Al<sub>6</sub>Ge<sub>5</sub> (space group R-3c), Ag on the Ge site (6-fold site), 1 of 20 replaced by r2SCAN+rVV10+SOC (remark: doubtful: it includes the strain energy of another functional's geometry) → substitutional energy 1.18 eV
SrCaAu2Sn2 (space group P-3m1), Eu substituting for Sr, 1 in 6 by vdW-DF2 (remark: doubtful: it includes the strain energy of another functional's geometry) → substitutional energy 0.21 eV